crystal	space group	method	density of states within about 0.4 eV of the Fermi level [states/eV per atom]	highest zone-centre vibration of the computed cell [cm⁻¹]
TiNbCo2NiAl	C2/m	r²SCAN	0.869	388.3